DFT results

- CaIr2SiGe [I4mm]: r2SCAN V/N 17.3 A^3/atom
- orthorhombic calcium cadmium oxide (Ca2CdO3) [Immm]: OFR2 V/N 13.4 A^3/atom